Calculated properties

Calculations on FeMn2B2 (Cmmm) with r2SCAN+rVV10 yield a density of states within about 0.2 eV of the Fermi energy of 0.396 states/eV per atom, a spin polarisation near the Fermi level of 1.93 % and a largest local magnetic moment (spin contribution) of 2.608 μ_B.
With r2SCAN, we obtain for Co5NiTi (P4/mmm) (lattice parameters set to TiNiPt5 values) (remark: doubtful) a density of states within about 0.2 eV of the Fermi energy of 1.014 states/eV per atom, a spin polarisation near the Fermi level of -59.11 % and a largest local magnetic moment (spin contribution) of 1.978 μ_B.
With r2SCAN, we obtain for WNbCSn (P-6m2) a density of states within about 0.2 eV of the Fermi energy of 0.623 states/eV per atom.
Calculations on Al2Zn4TiSc (P4/mmm) with HSE06 yield a density of states within about 0.2 eV of the Fermi energy of 0.275 states/eV per atom, a spin polarisation near the Fermi level of 40.32 % and a largest local magnetic moment (spin contribution) of 1.135 μ_B.
With rSCAN, we obtain for VNi2Sn (Fm-3m) (on the lattice of NbNi2Sn) a density of states within about 0.2 eV of the Fermi energy of 1.062 states/eV per atom, a ⟨v_F⟩ of 2.298 10⁵ m/s, a spin polarisation near the Fermi level of 41.75 % and a largest local magnetic moment (spin contribution) of 1.953 μ_B.
With WC+SOC, we obtain for PdPtAl2 (P4/mmm) (lattice parameters set to Mg2PtPd values) a density of states within about 0.2 eV of the Fermi energy of 0.428 states/eV per atom and a ⟨v_F⟩ of 6.397 10⁵ m/s.
With HSE06, we obtain for AlZnV4N2 (P-6m2) a density of states within about 0.2 eV of the Fermi energy of 0.439 states/eV per atom.
Calculations on GaTiSi (Cmcm) with optB86b-vdW yield a density of states within about 0.2 eV of the Fermi energy of 0.529 states/eV per atom.